Calculations on hexagonal nickel nitride (after r2SCAN structural relaxation) with DFT (r2SCAN) yield a ρλ along the a axis at constant λ of 19.9 ×10⁻¹⁶ Ω m², a resistivity–mean free path product for transport along c, constant-λ approximation of 9.57 ×10⁻¹⁶ Ω m² and a resistivity × mean free path (constant MFP, based on direction-averaged conductivity) of 14.6 ×10⁻¹⁶ Ω m².

With hybrid DFT (HSE06), we obtain for cubic La₄RuCd [F4̄3m] (after r2SCAN structural relaxation) a ρλ at constant λ of 41.3 ×10⁻¹⁶ Ω m².

With DFT (PBEsol), we obtain for tetragonal LuCuAs₂ [P4/nmm] (after r2SCAN structural relaxation) a ρλ along the a axis at constant λ of 13.2 ×10⁻¹⁶ Ω m², a resistivity–mean free path product for transport along c, constant-λ approximation of 129 ×10⁻¹⁶ Ω m² and a resistivity × mean free path (constant MFP, based on direction-averaged conductivity) of 18.9 ×10⁻¹⁶ Ω m².

With DFT (PBEsol), we obtain for cubic Pt₇Cu [Fm3̄m] (after r2SCAN structural relaxation) a ρλ at constant λ of 4.92 ×10⁻¹⁶ Ω m².

Calculations on δ-Ni₂Al₃ with TASK (remark: not checked against measurements) yield a ρλ along the a axis at constant λ of 12.6 ×10⁻¹⁶ Ω m², a resistivity–mean free path product for transport along c, constant-λ approximation of 22.1 ×10⁻¹⁶ Ω m² and a ρλ averaged over directions at constant λ of 14.7 ×10⁻¹⁶ Ω m².

With DFT (r2SCAN), we obtain for rhombohedral Rh₃Te₈ [R3̄] (after r2SCAN structural relaxation) (remark: without dispersion, so weakly bound layers or chains may lie too far apart) a ρλ along the a axis at constant λ of 29.7 ×10⁻¹⁶ Ω m², a resistivity–mean free path product for transport along c, constant-λ approximation of 102 ×10⁻¹⁶ Ω m² and a resistivity × mean free path (constant MFP, based on direction-averaged conductivity) of 38.9 ×10⁻¹⁶ Ω m².

Calculations on hexagonal CaPt₅ [P6/mmm] with hybrid DFT (HSE06) (remark: not checked against measurements) yield a ρλ along the a axis at constant λ of 14.1 ×10⁻¹⁶ Ω m², a resistivity–mean free path product for transport along c, constant-λ approximation of 8.25 ×10⁻¹⁶ Ω m² and a ρλ averaged over directions at constant λ of 11.4 ×10⁻¹⁶ Ω m².

With LAK, we obtain for tetragonal Sc₂MgGa₂ [P4/mbm] (after r2SCAN structural relaxation) a ρλ along the a axis at constant λ of 21.0 ×10⁻¹⁶ Ω m², a resistivity–mean free path product for transport along c, constant-λ approximation of 11.3 ×10⁻¹⁶ Ω m² and a resistivity × mean free path (constant MFP, based on direction-averaged conductivity) of 16.3 ×10⁻¹⁶ Ω m².

Calculations on orthorhombic ScRuSi [Pnma] (r2SCAN-relaxed structure, b < a < c) with r2SCAN + SOC yield a ρλ along the a axis at constant λ of 25.0 ×10⁻¹⁶ Ω m², a ρ₀λ product along b (constant mean free path approximation) of 9.86 ×10⁻¹⁶ Ω m², a resistivity–mean free path product for transport along c, constant-λ approximation of 13.7 ×10⁻¹⁶ Ω m² and a resistivity × mean free path (constant MFP, based on direction-averaged conductivity) of 14.0 ×10⁻¹⁶ Ω m².

With hybrid DFT (HSE06), we obtain for orthorhombic Ca₂In [Pnma] (r2SCAN-relaxed structure, b < a < c) a ρλ along the a axis at constant λ of 34.3 ×10⁻¹⁶ Ω m², a ρ₀λ product along b (constant mean free path approximation) of 38.7 ×10⁻¹⁶ Ω m², a resistivity–mean free path product for transport along c, constant-λ approximation of 63.2 ×10⁻¹⁶ Ω m² and a resistivity × mean free path (constant MFP, based on direction-averaged conductivity) of 42.3 ×10⁻¹⁶ Ω m².

With DFT (PBEsol), we obtain for TiRuGe [Ima2] (r2SCAN structure, axes c < a < b) a ρλ along the a axis at constant λ of 23.2 ×10⁻¹⁶ Ω m², a ρ₀λ product along b (constant mean free path approximation) of 78.8 ×10⁻¹⁶ Ω m², a resistivity–mean free path product for transport along c, constant-λ approximation of 58.5 ×10⁻¹⁶ Ω m² and a resistivity × mean free path (constant MFP, based on direction-averaged conductivity) of 41.1 ×10⁻¹⁶ Ω m².

With r2SCAN + SOC, we obtain for kingstonite (Rh₃S₄) (DFT-r2SCAN optimised structure, c_0 < a_0 < b_0) a resistivity × mean free path (constant MFP, based on direction-averaged conductivity) of 65.6 ×10⁻¹⁶ Ω m².

With LAK, we obtain for tetragonal Na₂Au [I4/mcm] (after r2SCAN structural relaxation) a ρλ along the a axis at constant λ of 24.9 ×10⁻¹⁶ Ω m², a resistivity–mean free path product for transport along c, constant-λ approximation of 9.02 ×10⁻¹⁶ Ω m² and a resistivity × mean free path (constant MFP, based on direction-averaged conductivity) of 15.7 ×10⁻¹⁶ Ω m².

Calculations on cubic LiAg₂Ge [Fm3̄m] (after r2SCAN structural relaxation) with DFT (PBEsol) yield a ρλ at constant λ of 12.1 ×10⁻¹⁶ Ω m².

With hybrid DFT (HSE06), we obtain for rhombohedral La₃Ir₂ [R3̄] (after r2SCAN structural relaxation) (remark: the structure isn't fully relaxed) a ρλ along the a axis at constant λ of 30.0 ×10⁻¹⁶ Ω m², a resistivity–mean free path product for transport along c, constant-λ approximation of 32.3 ×10⁻¹⁶ Ω m² and a resistivity × mean free path (constant MFP, based on direction-averaged conductivity) of 30.7 ×10⁻¹⁶ Ω m².

With LAK, we obtain for AuCd3 [P63cm] (r2SCAN structure) a ρλ along the a axis at constant λ of 14.7 ×10⁻¹⁶ Ω m², a resistivity–mean free path product for transport along c, constant-λ approximation of 19.2 ×10⁻¹⁶ Ω m² and a resistivity × mean free path (constant MFP, based on direction-averaged conductivity) of 15.9 ×10⁻¹⁶ Ω m².